First-principles data

With one-shot HSE06 on r2SCAN+rVV10 orbitals and geometries, we obtain for a Pca2_1 HfO2 (111) slab in vacuum (5 cation layers) (1 by 2 cell, polar axis c, positive face takes up 1 OH⁻ and negative face an equal number of H⁺ per 90 Å² cell) (remark: not checked against measurements) a relative energy of the parent bulk polymorph, referenced to bulk monoclinic P21/c of 71.9 meV per cation.